| formula | symmetry | system | theory | remark | conduction-band effective mass [m_e] |
|---|---|---|---|---|---|
| ordered W0.75Mo0.25O3 | I4mm, #107 | at p = 3 GPa | MS2 | doubtful | 0.24 |
| P2Se3 (diphosphorus triselenide) | P-3m1, #164 | - | r2SCAN meta-GGA | doubtful: the gap is so narrow that the bands may be inverted | 0.10 |
| TlYbO2 | R-3m | - | SCAN+rVV10 | - | 0.59 |
| chalcopyrite copper gallium telluride | I-42d, #122 | +1.5% uniaxial strain parallel to [100] | DFT (PBEsol) | - | 0.04 |
| CBrN | R3m, #160 | - | TASK | doubtful | 1.15 |
| Hg2Mg2SSe3 | R3m, #160 | - | EV93 | - | 0.10 |
| ordered Mg0.25Cd0.75Te | I-42m, #121 | biaxially strained by +0.75% in the (110) plane | HSE06 hybrid DFT | - | 0.12 |
| Mg7CdS6Se2 | P3m1, #156 | - | DFT (PBEsol) | - | 0.24 |
| Zn7PbS7Se | P3m1, #156 | - | PBEsol+D3(BJ) | - | 0.91 |
| Hg2NI | P63/mmc, #194 | - | r2SCAN meta-GGA | - | 0.20 |
| Hf3Si3N8 | R3, #146 | biaxially strained by +1.5% in the (0001) plane | DFT (PBEsol) | doubtful | 0.94 |
| In3GaTe4 | - | sheet, -1.5% uniaxial strain along a shortest lattice vector | DFT-LDA | doubtful | 0.15 |
| ZnMg4SeTe4 | Cm, #8 | +2.25% biaxial strain parallel to (001), zero out-of-plane strain | r2SCAN meta-GGA | - | 0.19 |
| ScLu3Ca2O8 | Cm, #8 | - | DFT (PBEsol) | - | 0.81 |
| SbIn3S4Te2 | Cm, #8 | - | r2SCAN meta-GGA | - | 0.84 |
| Zn3MgS2Te2 | R3m, #160 | - | r2SCAN meta-GGA | - | 0.18 |
| ordered Mo0.5W0.5Te2 | P-6m2, #187 | - | rev-vdW-DF2 | - | 0.46 |
| Li3VO4 | P2/c | -1% uniaxial strain along [010] | r2SCAN meta-GGA | - | 3.32 |
| C14H8S2 | P21/c, #14 | - | rVV10 | - | 2.02 |
| Cd3BeMg2S6 | P3m1, #156 | - | DFT-LDA | - | 0.20 |
| Sr2TeSe2 | I4/mmm, #139 | at p = 1 GPa | rMS-RPBEl | - | 0.32 |
| fergusonite lanthanum niobate | - | - | HSE06 hybrid DFT | doubtful: the cell's symmetry or starting geometry may have kept it from a lower structure | 1.99 |
| ordered In0.5Al0.5P | P3m1, #156 | - | HSE06 hybrid DFT | - | 0.35 |
| WS2 (tungsten disulfide) | P-6m2, #187 | biaxially strained by +1.5% in the (0001) plane | rev-vdW-DF2 | doubtful | 0.45 |
| FeSbTe | P21/c | +2.25% uniaxial strain along [100], other dimensions held | HSE06 hybrid DFT | doubtful | 0.97 |
| Ca2TeF2 | P-3m1, #164 | biaxially strained by -1.5% in the (11-20) plane | DFT-LDA | - | 0.54 |
| Ca2SO | Pmma, #51 | - | r2SCAN meta-GGA | - | 0.57 |
| C5H6IN3O2 | P212121, #19 | at p = 2 GPa | r2SCAN+D4+SOC | - | 3.72 |
| La2SrTe2F4 | I4/mmm, #139 | - | DFT (PBEsol) | - | 0.44 |
| ordered WSe1.5Te0.5 | R3m, #160 | - | HSE06 hybrid DFT | - | 0.44 |
| Fe4Sb4Se3S | P1 | at 5 GPa | r2SCAN meta-GGA | doubtful | 1.88 |
| HgZn2Te3 | P1, #1 | - | DFT (PBEsol) | doubtful: the gap is so narrow that the bands may be inverted | 0.08 |